Simulation summary

RPBE//rev-vdW-DF2 gives the elementary step CH2N* + * → HCN* + H* on NbSi2(10-12) with Si termination (remark: the surface itself rearranges) an activation barrier from the adsorbed reactant of 1.21 eV.
optB88-vdW//rev-vdW-DF2 predicts that the bond scission of adsorbed CHCCHCO that gives CHCCHC* and O* on rhodium (111) (remark: the same calculation in rev-vdW-DF2 missed its lab check) has an activation barrier from the adsorbed reactant of 1.71 eV and an energy of the transition state relative to the gas-phase reactant of -2.19 eV.
r²SCAN+rVV10//rev-vdW-DF2 predicts that the bond scission of adsorbed AlH2F that gives AlH2* and F* on molybdenum (110) (remark: the same calculation in rev-vdW-DF2 missed its lab check) has an activation barrier from the adsorbed reactant of 1.07 eV and an energy of the transition state relative to the gas-phase reactant of -2.31 eV.
rev-vdW-DF2 predicts that the dissociation step *CH2OH → *CH2 + *OH on the (0001) facet of Ru (remark: this method missed its lab check) has an activation barrier from the adsorbed reactant of 0.54 eV.
r²SCAN+rVV10//rev-vdW-DF2 gives the reaction CH3CCHC* → CH2CCHC* + H* on Ni/Si-terminated NiSi(111) (remark: the same calculation in rev-vdW-DF2 missed its lab check) an activation barrier from the adsorbed reactant of 1.27 eV.
rev-vdW-DF2 gives the fragmentation Ta(HBr)NBr4(a) → TaNBr4(a) + HBr(a) on (10-11)-oriented ε-TaN with nitrogen termination (remark: this method missed its lab check; the barrier may be too low, as DFT didn't follow the whole path) an activation barrier from the adsorbed reactant of 0.07 eV.
r²SCAN+rVV10//rev-vdW-DF2 predicts that cleavage of oxygen from surface-bound MoOBr3, with MoBr3 and O both staying adsorbed, on tetragonal MoSi2(112) terminated by silicon (remark: the same calculation in rev-vdW-DF2 missed its lab check; the saddle has no imaginary mode on a rigid slab; the saddle is mainly another motion than the bond's breaking; further bonds break past the saddle) has an activation barrier from the adsorbed reactant of 0.16 eV.
r²SCAN+rVV10//rev-vdW-DF2 gives the reaction Pt(cyclo[C(CH2)CHCHCHCH])* → Pt* + cyclo[C(CH2)CHCHCHCH]* on Si-terminated PtSi(011) (axes b < a < c) (remark: the same calculation in rev-vdW-DF2 missed its lab check; the saddle has no imaginary mode on a rigid slab) an activation barrier from the adsorbed reactant of 0.62 eV.
RPBE//rev-vdW-DF2 gives the reaction chain-C6* → 2 CCC* on Al-terminated γ-TiAl(110) (chain-C6: a chain of bare carbon atoms) an activation barrier from the adsorbed reactant of 1.42 eV.
rev-vdW-DF2 predicts that ring opening of adsorbed cyclo[CCCH2CH2CCCH2CH] to CCH2CH2CCCH2CHC* on Ir(111) (remark: this method missed its lab check) has an activation barrier from the adsorbed reactant of 1.03 eV.
r²SCAN+rVV10//rev-vdW-DF2 gives the elementary step SiH2OH* + * → SiHOH* + H* on Mo3Si(110) with Si termination (remark: the same calculation in rev-vdW-DF2 missed its lab check; the top lies below the separated reactants or products) an activation barrier from the adsorbed reactant of 0.12 eV.
RPBE//rev-vdW-DF2 predicts that the Ti(NH)I4* fragmentation step giving TiI4* + NH* on a TiN(100) slab with an N/Ti mixed termination (remark: the saddle has no imaginary mode on a rigid slab) has an activation barrier from the adsorbed reactant of 2.19 eV.
RPBE//rev-vdW-DF2 predicts that the reaction Co(acac)3* → Co(acac)2* + acac* on Si-terminated CoSi2(111) (acac: acetylacetonate) (remark: DFT didn't follow the whole path; the reactant is unbound in this method, so this means little) has an activation barrier from the adsorbed reactant of 0.05 eV.
r²SCAN+rVV10//rev-vdW-DF2 gives the reaction Ni(acac)2* → Ni(acac)* + acac* on Al/Ni-terminated NiAl(110) precovered with 12.2 Al per nm² (1.64 nm² cell, acac: acetylacetonate) (remark: the same calculation in rev-vdW-DF2 missed its lab check on clean surfaces' barriers; an adsorbed state may be short-lived; the barrier may be far too high, as the path may not begin at the reactant's lowest pose; the saddle has no imaginary mode on a rigid slab; the saddle is mainly another motion than the bond's breaking) an activation barrier from the adsorbed reactant of 0.14 eV.
RPBE//rev-vdW-DF2 predicts that the reaction BH2N(C(CH3)(NCH3))(CH3)* → BHN(C(CH3)(NCH3))(CH3)* + H* on Cu(111) (remark: the reactant is unbound in this method, so this means little) has an activation barrier from the adsorbed reactant of 0.59 eV.
rev-vdW-DF2 gives Mo(HCl)N* dissociation to MoN* + HCl* on β-Mo2N(001) (Mo/N termination) (remark: this method missed its lab check) an activation barrier from the adsorbed reactant of 0.35 eV.
rev-vdW-DF2 gives ScCl3* dissociation to ScCl2* and Cl* on the Al/Sc-terminated Al3Sc(111) surface with 10.3 preadsorbed Sc atoms per nm² (1.16 nm² of surface per periodic cell) (remark: this method missed its lab check on clean surfaces' barriers; it may split as it lands) an activation barrier from the adsorbed reactant of 0.39 eV.
r²SCAN+rVV10//rev-vdW-DF2 gives the dissociation of adsorbed CH3N(CH3)CH2CN(CH2)CH3 into adsorbed CH3N(CH3)CH2CN(CH)CH3 and H on the Al/Co-terminated CoAl(110) surface (remark: the same calculation in rev-vdW-DF2 missed its lab check; the slab's lower magnetic state isn't used) an activation barrier from the adsorbed reactant of 0.45 eV.
rev-vdW-DF2 gives decomposition of adsorbed CH3C to adsorbed CH3 and adsorbed atomic carbon on Si-terminated NiSi2(111) (remark: this method missed its lab check; a stray imaginary mode, so a lower structure may lie near) an activation barrier from the adsorbed reactant of 2.21 eV.
r²SCAN+rVV10//rev-vdW-DF2 gives the surface reaction RhCl* → Rh* + Cl* on the Al/Rh-terminated RhAl(110) surface (remark: the same calculation in rev-vdW-DF2 missed its lab check) an activation barrier from the adsorbed reactant of 0.11 eV.